Simulation summary

| Crystal | Space group | System | expt. | Method | Remark | Heat of formation [eV atom⁻¹] |
|---|---|---|---|---|---|---|
| Hf3PTe3 | P21/m, #11 | - | - | r2SCAN+SOC | doubtful: it includes the strain energy of another functional's geometry | -1.06 |
| Sc3NiZn2 | Cmmm | - | - | r²SCAN | - | -0.44 |
| ordered Zr0.5Ti0.5I2 | Cm, #8 | atomically thin sheet, number of layers: 1 | - | TM | doubtful: it includes the strain energy of another functional's geometry | -1.05 |
| Li2TeF6 | P-31m | - | - | PET-MAD-S 1.6 (machine-learned potential) | - | -2.62 |
| ordered Cs0.75K0.25VN2 | P-4m2, #115 | - | - | OFR2 | - | -0.98 |
| Cu6BiAsTe8 | Amm2, #38 | - | - | mBEEF | doubtful: it includes the strain energy of another functional's geometry | -0.10 |
| CaWO4 | I41/a | - | formation enthalpy = -392.5 kcal/mol (298 K) | GGA-PBEsol | - | -2.70 |
| Ba3In2Bi4 | C2/m, #12 | - | - | HSE | doubtful: it includes the strain energy of another functional's geometry | -0.77 |
| Mg15Rh3CuHg2 | C2/m, #12 | - | - | r²SCAN | - | -0.21 |
| Sc5SeS5 | P-1, #2 | - | - | r²SCAN | - | -2.16 |
| Sr2Mg5Ag5 | Pmmm, #47 | - | - | BEEF-vdW | - | -0.22 |
| Sc3Te | Cmcm | - | - | LAK | doubtful: it includes the strain energy of another functional's geometry | -0.56 |